Computed values

At the LDA level, As substituting for S (next to 2 Ac, 3 Na and 1 Y) in Na2AcYS4 [P2/m] (1 in 16) shows a net μ_spin per cell of 1.002 μB.

At the r²SCAN level, W substituting for Nb in Cs2AgNbSe4 [Fddd] (1 in 4) shows a net μ_spin per cell of 1 μB and a largest single-site spin moment (m_max) of 0.611 μB.

According to LDA, Nb substituting for In in thortveitite-type In2Ge2O7 [C2/m] (1 in 6) (remark: doubtful) has a net μ_spin per cell of 0.444 μB and a largest single-site spin moment (m_max) of 0.321 μB.

According to HSE06, a substitutional Mg impurity at the Mo site in tetragonal VMoO5 [P4/n] (on 1 of 4 sublattice sites) has a net μ_spin per cell of 0.000 μB and a largest single-site spin moment (m_max) of 0.000 μB.

According to r²SCAN+rVV10, a neutral missing Cl atom in trigonal Cs2ThCl6 [P-3m1] (simulation box of 27 atoms) has a net μ_spin per cell of 1 μB and a largest single-site spin moment (m_max) of 0.280 μB.

At the GGA-PBEsol level, Cl substituting for S (site 3 of 3) in MgLa3AlS7 [P63] (1 in 14) (remark: doubtful) shows a net μ_spin per cell of 0.298 μB and a largest single-site spin moment (m_max) of 0.026 μB.

According to r²SCAN+D3(BJ), a substitutional Ca impurity at the Li site in rhombohedral LiIrF6 [R-3] (on 1 of 4 sublattice sites) has a net μ_spin per cell of 7 μB and a largest single-site spin moment (m_max) of 1.008 μB.

At the PBEsol+D3(BJ) level, a substitutional Cu impurity at the Cd site in monoclinic CdInGaO4 [Cm] (on 1 of 4 sublattice sites) shows a net μ_spin per cell of 1.059 μB and a largest single-site spin moment (m_max) of 0.603 μB.

According to GGA-PBEsol, a substitutional Mn impurity at the Rh site in rhombohedral YRhF6 [R-3] (on 1 of 4 sublattice sites) has a net μ_spin per cell of 4 μB and a largest single-site spin moment (m_max) of 3.385 μB.

According to r²SCAN+rVV10, a substitutional Ru impurity at the Ag site in tetragonal AgAlTe2 [I-42d] (10% Ru substitution) has a net μ_spin per cell of 3 μB and a largest single-site spin moment (m_max) of 2.074 μB.

At the GGA-PBEsol level, a neutral missing Mn atom in rhombohedral Mn2Cr3FeO8 [R-3m] (simulation box of 28 atoms) (remark: doubtful: the moment doesn't fit the electron count, so bands are partly filled on this k-mesh) shows a net μ_spin per cell of 8.041 μB and a largest single-site spin moment (m_max) of 3.779 μB.

According to GGA-PBEsol, La substituting for Ba in BaCoSO [P21/m] (1 in 8) (remark: doubtful) has a net μ_spin per cell of 0.130 μB and a largest single-site spin moment (m_max) of 1.687 μB.

According to GGA-PBEsol, a neutral Si-on-In antisite in a sheet of InSiS3 (30-atom cell) (remark: doubtful) has a net μ_spin per cell of 0.094 μB and a largest single-site spin moment (m_max) of 0.018 μB.

According to LDA, a substitutional Re impurity at the In site (site 1 of 2) in epsilon-InSe (25% Re substitution) (remark: doubtful) has a net μ_spin per cell of 0.242 μB and a largest single-site spin moment (m_max) of 0.130 μB.

According to LDA, a neutral missing F atom in cubic Li4HF3 [Pm-3m] (simulation box of 32 atoms) has a net μ_spin per cell of 1 μB and a largest single-site spin moment (m_max) of 0.029 μB.

According to GGA-PBEsol, a substitutional Ti impurity at the Lu site in orthorhombic LaLuO3 [Pnma] (on 1 of 8 sublattice sites) has a net μ_spin per cell of 1 μB and a largest single-site spin moment (m_max) of 0.604 μB.

According to r²SCAN, a substitutional Ge impurity at the Ta site (site 1 of 2) in β-BiTaO4 (on 1 of 4 sublattice sites) has a net μ_spin per cell of 1 μB and a largest single-site spin moment (m_max) of 0.258 μB.

At the r²SCAN level, a neutral P vacancy (next to 3 Cu) in Sr2CoCuP2 [P-6m2] (24-atom cell) (remark: doubtful) shows a net μ_spin per cell of 5.025 μB.

At the r²SCAN level, Cl substituting for C (site 2 of 2) in graphite (C) [P63/mmc] (2.78% Cl) (remark: doubtful: the moment doesn't fit the electron count, so bands are partly filled on this k-mesh) shows a net μ_spin per cell of 0.643 μB and a largest single-site spin moment (m_max) of 0.072 μB.

At the r²SCAN level, a substitutional Y impurity at the Ca site in monoclinic CaCuF5 [C2/c] (on 1 of 4 sublattice sites) (remark: not the ground state) shows a net μ_spin per cell of 7 μB and a largest single-site spin moment (m_max) of 1.186 μB.

According to TM, a substitutional Sb impurity at the Be site in tetragonal BeCN2 [I-42d] (on 1 of 12 sublattice sites) has a net μ_spin per cell of 1 μB and a largest single-site spin moment (m_max) of 0.343 μB.

According to GGA-PBEsol, a substitutional F impurity at the O site (site 1 of 2) in rhombohedral MgMn2SnO6 [R3] (on 1 of 24 sublattice sites) has a net μ_spin per cell of 33 μB and a largest single-site spin moment (m_max) of 3.881 μB.

According to r²SCAN, a substitutional Er impurity at the Zr site (4-fold site) in tetragonal Zr3GeO8 [I-42m] (on 1 of 12 sublattice sites) has a net μ_spin per cell of 4 μB and a largest single-site spin moment (m_max) of 3.165 μB.

According to GGA-PBEsol, Pb substituting for Bi in a sheet of NiBi2F8 (1 in 6) (remark: not the ground state) has a net μ_spin per cell of 7 μB and a largest single-site spin moment (m_max) of 1.797 μB.

At the GGA-PBEsol level, a neutral O vacancy (site 4 of 4) in PdCuP2O7 [C2] (33-atom cell) (remark: not the ground state; doubtful) shows a net μ_spin per cell of 2.988 μB.

At the PBEsol+SOC level, a substitutional Mo impurity at the vanadium site in rhombohedral VFe4AlSi2 [R-3m] (on 1 of 4 sublattice sites) (remark: doubtful: the moment doesn't fit the electron count, so bands are partly filled on this k-mesh) shows a net μ_spin per cell of 0.845 μB, a largest single-site spin moment (m_max) of 0.098 μB and a maximum on-site orbital magnetic moment (absolute value) of 0.001 μB.

At the TASK level, a neutral missing U atom in rhombohedral UCaO4 (simulation box of 24 atoms) shows a net μ_spin per cell of 6 μB and a largest single-site spin moment (m_max) of 0.974 μB.

According to LDA, a substitutional N impurity at the O site in orthorhombic Na3POS3 [Cmc21] (on 1 of 4 sublattice sites) has a net μ_spin per cell of 1 μB and a largest single-site spin moment (m_max) of 0.652 μB.

At the PBEsol+U level, a substitutional Cr impurity at the Mn site in monoclinic LaMnF5 [C2/c] (on 1 of 4 sublattice sites) (remark: not the ground state) shows a net μ_spin per cell of 19 μB and a largest single-site spin moment (m_max) of 4.702 μB.

At the LDA level, a neutral In vacancy (site 1 of 6) in In6P4AsSb [P3m1] (36-atom cell) (remark: doubtful: the moment doesn't fit the electron count, so bands are partly filled on this k-mesh) shows a net μ_spin per cell of 1.633 μB and a largest single-site spin moment (m_max) of 0.348 μB.

At the HLE17 level, a substitutional Sr impurity at the La site in double perovskite MgLa2ZrO6 (on 1 of 8 sublattice sites) shows a net μ_spin per cell of 1.003 μB and a largest single-site spin moment (m_max) of 0.076 μB.

At the LDA level, a neutral missing P atom (site 1 of 4) in trigonal Ga3Al3P4As2 [P3m1] (simulation box of 48 atoms) (remark: doubtful) shows a net μ_spin per cell of 0.201 μB and a largest single-site spin moment (m_max) of 0.018 μB.